DFT results

PBE gives wurtzite AlSb in P63mc (+1% biaxial strain in the (11-20) plane, other dimensions held) an effective mass of electrons of 0.15 m_0. Experimentally, unstrained AlSb (F-43m) has an electron mass of 0.39 m_e (300 K). r2SCAN gives NaLaTi2O6 in Imm2, orthorhombic (remark: doubtful) an effective mass of electrons of 0.81 m_0. PBE predicts that nitratine (NaNO3) (uniaxial strain ∥ [11-20]: +0.5%) has an effective mass of electrons of 2.40 m_0. PBE predicts that LiHZnP2O7 in P-1, triclinic has an effective mass of electrons of 0.52 m_0.